| Crystal | Symmetry | Case | Functional | Lowest zone-center optical phonon frequency (negative if imaginary) [1/cm] |
|---|---|---|---|---|
| Fe₂Ir₄GaAl | P4/mmm, no. 123 | - | MACE-MPA-0 (machine-learned potential) | 66.16 |
| Au₂Pb | Fd3̄m, no. 227 | -1% biaxial strain in the (001) plane | EAM (force field) | 44.97 |
| Ti2FeIr2CoAl2 | P-4m2 | - | MACE-MPA-0 (machine-learned potential) | 110.5 |
| ZrFe₅B₂ | Immm, no. 71 | - | PET-OMat-S (machine-learned potential) | 118.1 |